1. pristine W(110), surface W atom (bonded to 10 W, and to 2 Si of the adsorbate; level with the adsorbate-free surface's top heavy atom) beside reacted Si2Cl6 (split into ClSi (on W), Cl2Si (on W) and 3 × Cl (on W)), coverage 0.88 per nm²: RPBE ΔSCF on r²SCAN+rVV10 geometries (remark: its lab check passed, but had no case like this; other products may be lower) W 4f7/2 core-level binding energy relative to E_F (calibrated against one experimental peak) 30.98 eV, ΔBE(W 4f7/2) vs. the substrate peak -0.41 eV